According to r2SCAN+rVV10, C13H13IO4S (P-1) has a ⟨V_Bader⟩(C) of 9.5 Å3, a ⟨V_Bader⟩(H) of 6.5 Å3, a ⟨V_Bader⟩(O) of 16.0 Å3, a ⟨V_Bader⟩(S) of 16.8 Å3 and a ⟨V_Bader⟩(I) of 44.4 Å3.
According to DFT-r2SCAN, ZnTi3 (Pm-3m) has a ⟨V_Bader⟩(Ti) of 14.3 Å3 and a ⟨V_Bader⟩(Zn) of 21.6 Å3.
At the DFT-r2SCAN level, Co3ZrSc2 (P-3m1) shows a ⟨V_Bader⟩(Sc) of 10.7 Å3, a ⟨V_Bader⟩(Zr) of 14.5 Å3 and a ⟨V_Bader⟩(Co) of 19.6 Å3.
At the DFT-r2SCAN level, Al7Cu2YLa2 (R-3m) shows a ⟨V_Bader⟩(La) of 23.0 Å3, a ⟨V_Bader⟩(Y) of 17.1 Å3, a ⟨V_Bader⟩(Cu) of 22.8 Å3 and a ⟨V_Bader⟩(Al) of 17.8 Å3.
According to DFT-r2SCAN, BiPd3Ca2 (R-3m) has a ⟨V_Bader⟩(Ca) of 14.4 Å3, a ⟨V_Bader⟩(Pd) of 23.5 Å3 and a ⟨V_Bader⟩(Bi) of 27.2 Å3.
At the DFT-r2SCAN level, Y2Mn3Al (R-3m) shows a ⟨V_Bader⟩(Y) of 17.3 Å3, a ⟨V_Bader⟩(Mn) of 21.7 Å3 and a ⟨V_Bader⟩(Al) of 22.1 Å3.
According to DFT-r2SCAN, Ga2PdRh4Sc (P4/mmm) has a ⟨V_Bader⟩(Sc) of 9.2 Å3, a ⟨V_Bader⟩(Rh) of 16.9 Å3, a ⟨V_Bader⟩(Pd) of 14.5 Å3 and a ⟨V_Bader⟩(Ga) of 12.1 Å3.
At the r2SCAN+rVV10 level, Cs2GeP2 (Ibam) shows a ⟨V_Bader⟩(Cs) of 39.6 Å3, a ⟨V_Bader⟩(Ge) of 15.9 Å3 and a ⟨V_Bader⟩(P) of 36.3 Å3.
According to DFT-r2SCAN, RhCsS2 (R-3m) has a ⟨V_Bader⟩(Cs) of 30.7 Å3, a ⟨V_Bader⟩(Rh) of 15.5 Å3 and a ⟨V_Bader⟩(S) of 21.8 Å3.
At the DFT-r2SCAN level, Ga6Pd4Ba (P-6m2) shows a ⟨V_Bader⟩(Ba) of 24.0 Å3, a ⟨V_Bader⟩(Pd) of 19.8 Å3 and a ⟨V_Bader⟩(Ga) of 15.6 Å3.
At the DFT-r2SCAN level, Ga16Co3Zr4 (P4/mmm) shows a ⟨V_Bader⟩(Zr) of 14.9 Å3, a ⟨V_Bader⟩(Co) of 13.5 Å3 and a ⟨V_Bader⟩(Ga) of 16.6 Å3.
According to DFT-r2SCAN, Y4Ga2Sn5 (P2/m) has a ⟨V_Bader⟩(Y) of 17.6 Å3, a ⟨V_Bader⟩(Ga) of 23.9 Å3 and a ⟨V_Bader⟩(Sn) of 31.8 Å3.
At the r2SCAN+U+rVV10 level, VBa2I6 (P21/c) shows a ⟨V_Bader⟩(Ba) of 28.3 Å3, a ⟨V_Bader⟩(V) of 13.5 Å3 and a ⟨V_Bader⟩(I) of 47.3 Å3.
According to DFT-r2SCAN, Pt5Pd2Sb (Pbam) has a ⟨V_Bader⟩(Pd) of 14.2 Å3, a ⟨V_Bader⟩(Pt) of 16.5 Å3 and a ⟨V_Bader⟩(Sb) of 15.0 Å3.
At the DFT-r2SCAN level, NaInO2 (R-3m) shows a ⟨V_Bader⟩(Na) of 8.0 Å3, a ⟨V_Bader⟩(In) of 11.8 Å3 and a ⟨V_Bader⟩(O) of 14.8 Å3.
According to DFT-r2SCAN, In6PdRhBa2 (Immm) has a ⟨V_Bader⟩(Ba) of 30.4 Å3, a ⟨V_Bader⟩(Rh) of 22.8 Å3, a ⟨V_Bader⟩(Pd) of 22.8 Å3 and a ⟨V_Bader⟩(In) of 29.2 Å3.
At the DFT-r2SCAN level, ZnPt2Y3 (P4/mmm) shows a ⟨V_Bader⟩(Y) of 15.3 Å3, a ⟨V_Bader⟩(Pt) of 28.9 Å3 and a ⟨V_Bader⟩(Zn) of 25.5 Å3.
According to DFT-r2SCAN, Co8Y3 (Im-3m) has a ⟨V_Bader⟩(Y) of 15.8 Å3 and a ⟨V_Bader⟩(Co) of 14.9 Å3.
At the DFT-r2SCAN level, Mn2FeCo (F-43m) shows a ⟨V_Bader⟩(Mn) of 12.1 Å3, a ⟨V_Bader⟩(Fe) of 12.8 Å3 and a ⟨V_Bader⟩(Co) of 13.5 Å3.
According to r2SCAN+rVV10, PbBa4At4 (C2/m) has a ⟨V_Bader⟩(Ba) of 32.1 Å3, a ⟨V_Bader⟩(Pb) of 64.4 Å3 and a ⟨V_Bader⟩(At) of 63.7 Å3.
At the DFT-r2SCAN level, Hf3CAs (Cmcm) shows a ⟨V_Bader⟩(Hf) of 14.9 Å3, a ⟨V_Bader⟩(C) of 14.2 Å3 and a ⟨V_Bader⟩(As) of 23.6 Å3.
According to DFT-r2SCAN, Zn9Au3Y (C2/m) has a ⟨V_Bader⟩(Y) of 16.4 Å3, a ⟨V_Bader⟩(Au) of 21.4 Å3 and a ⟨V_Bader⟩(Zn) of 14.6 Å3.
At the DFT-r2SCAN level, Au7Ag2Ge2 (Immm) shows a ⟨V_Bader⟩(Ag) of 15.8 Å3, a ⟨V_Bader⟩(Au) of 19.7 Å3 and a ⟨V_Bader⟩(Ge) of 14.5 Å3.
At the DFT-r2SCAN level, ThY3Li4S8 (R-3m) shows a ⟨V_Bader⟩(Li) of 3.9 Å3, a ⟨V_Bader⟩(Y) of 14.5 Å3, a ⟨V_Bader⟩(Th) of 20.7 Å3 and a ⟨V_Bader⟩(S) of 31.3 Å3.